Calculated properties

Crystal & Space group & Method & Remark & Result \\
\hline
Ga4Al3Sb4As3 & R3m & MACE-MPA-0 (machine-learned potential) & - & mean atomic volume 27.0 Å3/atom \\
ZnCu3O4 & Pmm2 & rVV10 & doubtful; without LO-TO splitting & highest phonon wavenumber at q = 0 (without LO–TO splitting) 527 cm-1 \\